Computed values

slab model of the orthorhombic Pca21 Hf0.5Zr0.5O2 (010) surface (free-standing, 6 cation layers), (1×2) surface cell, no adsorbates, polar axis along [001], Hf and Zr on alternating planes | one-shot HSE06 on r2SCAN+rVV10 orbitals and geometries (remark: this method missed its lab check; it may have no barrier to the lower form; only metastable; the k-mesh can miss a band edge) | ionisation energy (from the bulk band edge, face with the higher vacuum level): 9.24 eV | ionisation energy (from the bulk band edge, face with the lower vacuum level): 8.45 eV